Calculated properties

When the band of the P-Si stretch of Si bonded to three C and P (one mode per cell) at the reacting site after the step SiMe3(NMe2) → SiMe3* + NMe2* on bare InP(110) (1.5 nm² cell) is calculated with rev-vdW-DF2 (remark: not checked against measurements; the product may have lower forms), the infrared intensity (per cell, field normal to the surface) is 7.4 km/mol. When the point defect Cr<sub>In</sub> in bixbyite indium sesquioxide (space group Ia-3) (charge +2, spin 1/2, on the In site with 6 O at a mean 2.19 Å, about C2 symmetry, nucleus: O with 1 Cr at 1.82 Å and 3 In at 2.32 to 2.36 Å, 1.82 Å from the atom with the most spin, mean of 2 alike) is calculated with r2SCAN on HSE06 geometries (remark: the sign means little, as η is near 1), the quadrupole coupling eQVzz/h of ¹⁷O is 3.42 MHz.